Calculations on an O atom (bonded to 1 Ga and 3 Zn; 3.80 Å from the defect) at an O vacancy holding two H (charge 0; as two H on metals; the missing O was bonded to 1 In, 1 Ga and 1 Zn; nearest metals Zn at 2.6 Å, In at 2.6 Å, Ga at 2.7 Å, Zn at 2.9 Å and Zn at 3.2 Å) in low-density a-InGaZnO4 model with ρ = 5.53 g·cm⁻³ with HSE06 on r2SCAN geometries (remark: such values missed their lab check; a learned potential made the glass) yield a quadrupole coupling C_Q of ¹⁷O of 2.44 MHz.
With LAK on r2SCAN geometries, we obtain for an O atom (bonded to 2 In, 1 Ga and 1 Zn; 3.62 Å from the defect) at interstitial H (charge +1; as a hydroxyl; nearest metals Zn at 2.5 Å, Zn at 2.6 Å, In at 2.6 Å, In at 2.6 Å and In at 2.8 Å) in a-In–Ga–Zn–O with cation ratio In:Ga:Zn = 5:1:6 (remark: such values missed their lab check; a learned potential made the glass; the sign means little, as η is near 1) a quadrupole coupling C_Q of ¹⁷O of -2.13 MHz.